| formula | symmetry | case | theory | result |
|---|---|---|---|---|
| BaFeH8Mg2 | #164 | Cu substituting for Mg, on 1 of 6 sublattice sites | rMS-RPBEl | total spin magnetic moment of the cell 1 μ_B; largest on-site spin moment 0.296 μ_B |
| RbPtF6 | R-3m | - | r2SCAN meta-GGA | density of states within about 0.4 eV of the Fermi energy 0.945 states/eV per atom |